DFT results

[r2SCAN+rVV10] MgS2O6F2 (P-3): average phonon frequency of the Mg atoms = 319 cm⁻¹, average phonon frequency of the S atoms = 701 cm⁻¹, average phonon frequency of the O atoms = 534 cm⁻¹, average phonon frequency of the F atoms = 364 cm⁻¹